First-principles data

pyrochlore Lu₂Zr₂O₇ (Fd3̄m) was studied in DFT (r2SCAN), where its volume equals 12.8 Å³ per atom.